DFT results

formula	system	theory	remark	computed widest gap near the Fermi level [eV]	computed gap between filled and empty levels [eV]
TaTe2 (tantalum(IV) telluride)	Nb atom occupying a Ta lattice site (Nb_Ta) in a sheet, 1 out of 12	HSE06	doubtful: the cells may differ in a second way, such as a distortion that only some of them made, so their differences needn't come from the stated change	0.312	0.312